Simulation summary

We ran r²SCAN on S at the coincidence interface of Cu(111) with C-terminated 3C-SiC(-1-1-1) (most stable site, one solute atom per 0.72 nm², matched at 13:9 surface cells, rotated by 13.9°, SiC strained by -1.4% and -1.4%) (remark: an idealized interface, with no sites tried inside the SiC) and found that its shortest S-C distance from the solute is 1.80 Å, its Bader charge of the S solute is -0.44 e, its Hirshfeld magnetic moment of the S solute is 0.00 μB and its Voronoi volume of the S solute is 11.8 Å³.